Computed values

Task: estimate the ωB97M-V//ωB97X-D3(BJ) result for the gas-phase dissociation BMe2(NCO)⁺ → BMe2⁺ + NCO (remark: not checked against measurements).
Answer: D(0 K) 1.85 eV

Task: estimate the HSE06 hybrid DFT result for substitutional defect Cl_Se in an unsupported 2H-WSe2 sheet one monolayer thick (remark: a lower bound, as the guest's own compounds aren't counted; not checked against measurements).
Answer: formation energy of the neutral defect under W-rich conditions, with μ_Cl referenced to Cl2 gas 0.51 eV and formation energy of the neutral defect under Se-rich conditions, with μ_Cl referenced to Cl2 gas 1.49 eV

Q: What does r2SCAN-D4//PBE0-D3(BJ) give for the gas-phase reaction V(OtBu)4 + NH3 → V(NH2)(OtBu)3 + tBuOH (remark: not checked against measurements)?
A: The enthalpy of reaction at 298 K is 65.4 kJ mol⁻¹.

Q: What does HSE06 (partly with r2SCAN force constants) + T-matrix and Boltzmann transport give for P on In's site in zinc-blende InAs [F-43m] (charge +2, no free-carrier scattering) (remark: the same calculation in r2SCAN missed its lab check on dopants that give free carriers; the defect's scattering is probably a little low)?
A: The κph (T = 300 K, n_def = 1 × 10¹⁷ cm⁻³) is 27.2 W m⁻¹ K⁻¹, the phononic thermal conductivity at 300 K with 1 × 10¹⁸ defects per cubic centimeter is 27.0 W m⁻¹ K⁻¹, the lattice thermal conductivity at 300 K for a defect concentration of 1 × 10¹⁹ cm⁻³ is 25.4 W m⁻¹ K⁻¹, the κL at 300 K with 1 × 10²⁰ defects/cm³ is 18.3 W m⁻¹ K⁻¹ and the phonon heat conductivity for 1 × 10²¹ defects per cubic centimeter at 300 K is 8.76 W m⁻¹ K⁻¹.

Q: What does LAK on r2SCAN geometries give for an O atom (bonded to 1 In and 3 Zn; 3.91 Å from the defect) at an O vacancy (charge 0; the missing O was bonded to 1 In, 2 Ga and 1 Zn; nearest metals Ga at 1.5 Å, In at 1.9 Å, Zn at 2.0 Å, Ga at 2.4 Å and In at 3.2 Å) in amorphous multicomponent oxide with In, Ga and Zn cations in a mole ratio of 2:1:3 (remark: such values missed their lab check; a learned potential made the glass; the sign means little, as η is near 1)?
A: The C_Q (e²qQ/h) of ¹⁷O is 2.99 MHz.

Q: What does transition-state theory on optB88-vdW//r2SCAN+rVV10 give for the reaction Ru(EtCp)2 → C14H17Ru* + H* (by C-H scission; Ru(EtCp)2 = bis(ethylcyclopentadienyl)ruthenium) at a full inhibitor layer of 1-hexyne (bound by BuCCH → C6H9* + ½ H2; 6.3 per nm²) on clean (0001) facet of Ru (1.57 nm² cell, gas at 10 Pa) (remark: not checked against measurements; a surface atom is drawn up, over an unknown barrier; from a constrained structure, not a true saddle; the final products' energy is unknown; with estimated vibrations)?
A: The log10 of the net rate per site in s⁻¹ at 150 °C, ignoring competing reactions is -53.5, the log10 of the net rate per site in s⁻¹ at 250 °C, ignoring competing reactions is -43.6 and the log10 of the net rate per site in s⁻¹ at 350 °C, ignoring competing reactions is -36.8.

Task: estimate the r2SCAN + Boltzmann transport with a constant relaxation time result for Ni1 O1 Zr3 [#63] (r2SCAN structure, axes a < c < b) (remark: this method missed its lab check on Hall coefficients for a constant mean free path; a component's sign depends on the scattering that is assumed).
Answer: ordinary Hall coefficient R0 at 295 K in a weak field parallel to a (negative for electron-like carriers) -1.51 ×10⁻¹⁰ m³/C, ordinary low-field Hall coefficient RH for B ∥ b at 295 K (negative for electrons) -1.44 ×10⁻¹⁰ m³/C, low-field ordinary Hall coefficient RH at 295 K for B ∥ c -0.841 ×10⁻¹⁰ m³/C and ordinary ⟨RH⟩ (295 K, B → 0, orientation average) -1.27 ×10⁻¹⁰ m³/C

Task: estimate the r2SCAN meta-GGA result for Nb on Mo's site next to interstitial H in 2H-MoS2 [P63/mmc] (2H polytype, at the measured lattice, charge 0, Cs symmetry, atom: the defect's H, with 1 S as neighbours) (remark: the structure may be metastable in r2SCAN).
Answer: largest eigenvalue of the on-site force-constant matrix (all other atoms held fixed) 22.3 eV/Å², self-force constant along the middle principal axis with the rest of the lattice frozen 0.93 eV/Å², lowest eigenvalue of the single-atom Hessian (all other atoms frozen) 0.70 eV/Å² and harmonic ZPE(H) − ZPE(D) 60 meV

Task: estimate the r2SCAN+rVV10 result for H2 adsorbed on bare monoclinic ZrO2(-111) (coverage 0.75 per nm², intact).
Answer: deformation energy of the surface 0.01 eV, molecular deformation energy on adsorption 0.00 eV, E_int between the deformed adsorbate and surface -0.20 eV, non-local dispersion part of the adsorption energy -0.06 eV, change in zero-point energy upon adsorption 0.10 eV and ω_max of the adsorbate (harmonic) 4280 1/cm

Task: estimate the rev-vdW-DF2 result for the dissociation step *COOH → *CO + *OH on the (0001) facet of Co (remark: the saddle is mainly another motion than the bond's breaking).
Answer: transition-state C–O bond length for the bond being broken 1.50 angstrom, magnitude of the TS imaginary frequency with the slab atoms held fixed 55 1/cm, net Bader charge of the adsorbate at the transition state -0.48 e and zero-point energy correction to the forward activation energy -0.05 eV

Q: What does r2SCAN meta-GGA give for B on Ge's site next to a vacancy of Si in zinc-blende SiGe [F-43m] (an ordered alloy, net spin 0 μB at charge +1 and 1 μB at charge 0) (remark: one charge would lose its carrier to a band; this method missed its lab check)?
A: The (+/0) level relative to the valence band maximum is -0.03 eV and the (+/0) level's depth below the conduction band minimum is 0.80 eV.

Task: estimate the HSE06 hybrid DFT result for the (V_{Si}–V_{Si}) defect complex in 4H-SiC (on the hexagonal site of Si and the hexagonal site of Si, net spin 6 μB at charge -2 and 5 μB at charge -3, in a metastable form at charge -2) (remark: the same atoms are lower as another defect; the spin is unsure; the pair isn't bound at some charges; such energies were too low in their lab check).
Answer: vertical emission energy for radiative electron capture at charge state -2 0.86 eV, vertical absorption energy for exciting an electron from the defect at charge -3 to the conduction band 1.35 eV, vertical emission energy for radiative capture of a hole by the defect in charge state -3 1.79 eV and vertical optical ionization energy, hole to the valence band, initial charge state -2 2.28 eV

Task: estimate the BEEF-vdW + harmonic transition-state theory on rescaled rev-vdW-DF2 geometries and vibrations result for outward diffusive transport of N at the mixed Ni–Si termination of NiSi(111) (axes b < a < c, the most weakly bound atom of an adsorbed layer of 5.2 N atoms/nm² (4 per cell), with the others left on the surface, from its most stable site 2.15 to 4.3 Å deep to that up to 2.15 Å deep) (remark: not checked against measurements; the layer reconstructs the surface, and other reconstructions may be lower).
Answer: base-10 logarithm of the rate constant in s⁻¹ at 200 °C 3.9, base-10 logarithm of the rate constant in s⁻¹ at 300 °C 5.5 and base-10 logarithm of the rate constant in s⁻¹ at 400 °C 6.6

Task: estimate the r2SCAN meta-GGA result for an unsaturated bond on a Si atom bonded to three other Si atoms, close to the interface of HfSiO4 on Si(001) (0.7 Å into the Si from interface 1, the upper (001) face of Si against HfSiO4, Fermi level at the VBM of Si, against H2 molecules) (remark: one site in one model; not checked against measurements).
Answer: formation energy of the defect in charge state +1 relative to the same site passivated by hydrogen 1.25 eV, formation energy of the defect in charge state 0 relative to the same site passivated by hydrogen 1.09 eV and formation energy of the defect in charge state -1 relative to the same site passivated by hydrogen 1.77 eV

Task: estimate the LAK ΔSCF on r2SCAN geometries result for an O atom (neighbours Ga at 1.82 Å (which has 4 O), Zn at 1.97 Å (3 O), Zn at 2.02 Å (5 O); 2.73 Å from the defect) at an O vacancy holding one H (charge +1; as H on metal; the missing O was bonded to 1 In, 1 Ga and 1 Zn; nearest metals In at 1.7 Å, Ga at 2.1 Å, Zn at 2.2 Å, Zn at 2.8 Å and Ga at 3.0 Å) in a-InGaZnO4 (cooling rate 3 K/ps) (remark: not checked against measurements; a learned potential made the glass; without the cell's charged background, about 0.2 eV higher per unit of positive charge).
Answer: ΔEB(O 1s) with respect to the pristine-film O average -0.18 eV

Task: estimate the PBE0-D3(BJ)//ωB97X-D3(BJ) result for the gas-phase electron-impact dissociative ionization LiH + e⁻ → H⁺ + Li + 2e⁻ (remark: not checked against measurements).
Answer: thermochemical threshold Eth(0 K) 15.80 eV

Task: estimate the r2SCAN meta-GGA result for an O atom (bonded to 2 In, 1 Ga and 1 Zn; 2.43 Å from the defect) at an O vacancy holding one H (charge -1; as H on metal; the missing O was bonded to 2 In and 2 Ga; nearest metals In at 2.0 Å, In at 2.3 Å, Ga at 2.3 Å, Ga at 2.3 Å and In at 2.9 Å) in amorphous multicomponent oxide with In, Ga and Zn cations in a mole ratio of 3:2:1 (remark: not checked against measurements; a learned potential made the glass; it may ionize in a larger cell; metals trap two of the electrons, and in HSE06 such forms are almost never as stable as charge +1; without the cell's charged background, about 0.2 eV higher per unit of positive charge; with the core hole its sign may differ).
Answer: initial-state O 1s core-level shift (CLS) from the mean O binding energy in the defect-free film 0.17 eV and O 1s binding energy shift in the initial-state approximation, relative to the same atom without the defect -0.22 eV

Q: What does HSE06 hybrid DFT give for an As DB (AsGaIn back-bonded) near Al2O3/In0.5Ga0.5As(001) with As termination (1.3 Å into the In0.5Ga0.5As from interface 1, the upper As-terminated (001) face of In0.5Ga0.5As against Al2O3, total charge 0, reaction: As-H + H2O → As-OH + H2) (remark: one path at one site in one model; an end point may not be fully relaxed; more than one step, with one saddle converged; not checked against measurements)?
A: The ΔETS relative to a lone neutral passivated DB and H2O gas is 1.54 eV.

Q: What does scalar-relativistic r2SCAN give for an isolated pair of neutral Ni and Xe atoms (lowest electronic state found)?
A: The E(HOMO) at a distance of 0.7 Å is -1.67 eV, the E(HOMO) at a distance of 0.8 Å is -3.55 eV, the E(HOMO) at a distance of 0.9 Å is -4.97 eV, the E(HOMO) at a distance of 1 Å is -5.17 eV, the E(HOMO) at a distance of 1.1 Å is -5.68 eV and the E(HOMO) at a distance of 1.2 Å is -6.51 eV.

Task: estimate the optB88-vdW//r2SCAN+rVV10 result for the reaction [C2H3O2]* + Mo(MeCp)(CO)2(NO) → [C2H3O2]Mo(MeCp)(CO)(NO)* + CO (Mo(MeCp)(CO)2(NO) = dicarbonyl(methylcyclopentadienyl)(nitrosyl)molybdenum) at a full inhibitor layer of acetic acid (bound by AcOH → C2H3O2* + ½ H2; 7.4 per nm²) on bare W(110) (1.48 nm² cell) (remark: not checked against measurements).
Answer: E(adsorbed products) − E(separated reactants) 0.69 eV and overall reaction energy, separated reactants to separated products 0.71 eV

Task: estimate the r2SCAN meta-GGA result for an O atom (bonded to 1 In and 2 Ga; 2.94 Å from the defect) at an O vacancy holding two H (charge 0; as two H on metals; the missing O was bonded to 1 In and 2 Ga; nearest metals Ga at 1.8 Å, In at 2.1 Å, Ga at 2.9 Å, Ga at 3.0 Å and Ga at 3.3 Å) in amorphous In-Ga oxide (In:Ga = 1:1) (remark: such values missed their lab check; a learned potential made the glass; includes a lasting rearrangement of the glass).
Answer: C_Q (e²qQ/h) of ¹⁷O -3.93 MHz and η (EFG) 0.61

Q: What does LDA on rescaled PBEsol geometries give for the (301) surface of TiN [Fm-3m] (unreconstructed, vicinal to (100)) (remark: not checked against measurements)?
A: The workfunction is 3.30 eV.
In the lab, TiN (Fm-3m) shows a work function of 4.7 eV.

Task: estimate the transition-state theory on r2SCAN+rVV10 (no better than guessing on published processes) result for the initial uptake of MoCl5 after the inhibitor C6H6 (100 Pa; a layer with a one-molecule gap in each cell wherever it stays) on bare W(110) surface versus an amorphous Si3N4 surface with 4.3 NH2 per nm² and 4.3 NH per nm² (precursor at 10 Pa) (remark: this method missed its lab check on sticking probabilities; first steps on ideal surfaces, not a film's selectivity; one patch of a glass that a learned potential made; the slab has a lower form; this approach missed its lab check on selectivity; uptake on Si3N4 may be too high; uptake on W(110) may be too high).
Answer: log10 of the uptake rate ratio of W(110) to Si3N4 at 250 °C 0.0, log10 of the uptake rate ratio of W(110) to Si3N4 at 400 °C 0.1 and log10 of the uptake rate ratio of W(110) to Si3N4 at 550 °C 0.5

Task: estimate the transition-state theory on HSE06-D3(BJ)//r2SCAN+rVV10 result for the etch step (*O)Si(OH)3 + H2O(g) → *OH + Si(OH)4(g) (H2O breaking the last Si-O back bond; once the site has reacted with 2 H2O) on SiO2(101) surface in the α-cristobalite phase with a silanol number of 4.9 OH/nm² (single silanols) (1.63 nm² cell) (remark: r2SCAN+rVV10 missed its lab check on barriers; a higher saddle may lie on the way).
Answer: log10 of the reaction rate per free site in s⁻¹ from the gas phase at 1 Torr and 250 °C -8.1, log10 of the reaction rate per free site in s⁻¹ from the gas phase at 1 Torr and 600 °C -4.0, log10(k/s⁻¹) for barrier crossing from the adsorbed state at 25 °C -16.1, log10(k/s⁻¹) for barrier crossing from the adsorbed state at 250 °C -3.6 and log10(k/s⁻¹) for barrier crossing from the adsorbed state at 600 °C 3.0

Task: estimate the r2SCAN+rVV10 result for Sn_6 cluster on hydroxylated α-Al2O3(0001) with 15.3 bridging OH groups per nm² (lowest form found, unreacted with the surface) (remark: this method missed its lab check).
Answer: binding energy per atom relative to isolated adatoms (positive = bound) 1.48 eV, E_bind per atom, free-atom reference (positive = stable) 2.86 eV, energy to split into supported clusters of 4 and 2 atoms 2.40 eV and energy to split into supported clusters of 3 and 3 atoms 3.84 eV

Task: estimate the PBEsol on r2SCAN+rVV10 geometries result for a free-standing (112) film of 6 cation layers cut from anatase (I41/amd) TiO2 (at -2% biaxial strain, bare) (remark: not checked against measurements; these methods wrongly put other TiO2 phases below rutile).
Answer: energy relative to the bulk rutile (P42/mnm) phase without strain 230.7 meV per cation and energy of the equally strained crystal that it was cut from relative to the bulk rutile (P42/mnm) phase without strain -44.4 meV per cation

Task: estimate the HISS result for near-interfacial H_i defect in an a-SiO2/a-InGaZnO4 stack (1.5 Å into the amorphous SiO2 from interface 1, bonded to 1 O at charge +1, bonded to 1 In + 1 Zn at charge -1, Fermi level at the VBM of amorphous InGaZnO4, against H2 molecules) (remark: one site in one model; not checked against measurements).
Answer: formation energy (q = +1) -4.56 eV

Task: estimate the HISS result for the Ge_{N} defect in wurtzite GaN [#186] (net spin 3 μB at charge +2 and 2 μB at charge +1, in a metastable form at charge +1) (remark: such values missed their lab check).
Answer: emission linewidth at 0 K for electron capture by the +2 charge state 0.40 eV and full width at half maximum of the emission band at 0 K for hole capture at charge +1 0.39 eV

Q: What does CCSD(T)//ωB97X-D3(BJ) give for the gas-phase DEA process e⁻ + Ga(OH) → Ga + OH⁻ (remark: not checked against measurements)?
A: The thermochemical threshold Eth(0 K) is 2.93 eV.

Task: estimate the detailed balance with unit sticking on RPBE//rev-vdW-DF2 result for RuI3 on Al-terminated RuAl(100) (remark: the same calculation in rev-vdW-DF2 missed its lab check on binding energies; some starts fell apart, so it may be short-lived).
Answer: log10 k_des (s⁻¹) at 200 °C -27.7, log10 k_des (s⁻¹) at 300 °C -19.7 and log10 k_des (s⁻¹) at 400 °C -14.1

Q: What does r2SCAN meta-GGA give for an In atom (neighbours O at 2.04, 2.04, 2.11 and 2.22 Å; nearest metal Zn at 2.96 Å; 2.32 Å from the defect) at an O vacancy (charge +1; the missing O was bonded to 2 In and 1 Zn; nearest metals Zn at 1.8 Å, In at 2.2 Å, In at 2.3 Å, Zn at 3.2 Å and Zn at 3.3 Å) in amorphous In-Zn oxide (In:Zn = 1:3) (remark: not checked against measurements; a learned potential made the glass; it may ionize in a larger cell; this method's Ga and In couplings were 30 to 70% too small in two measured radicals; the isotropic part lacks core polarization; this form is never the stable one in HSE06)?
A: The isotropic hyperfine parameter a for In-115 is 160 MHz, the principal value of A(¹¹⁵In) with the smallest magnitude is 151 MHz, the ¹¹⁵In hyperfine interaction along the principal axis of second-strongest coupling is 152 MHz and the largest-magnitude principal value of the ¹¹⁵In hyperfine tensor is 177 MHz.

Task: estimate the vdW-DF2 result for MeNH2 adsorbed on Ir(111), with a quarter layer of O in fcc hollows (2×2) (coverage 0.98 per nm², intact).
Answer: shortest N-Ir bond length between adsorbate and surface 2.26 angstrom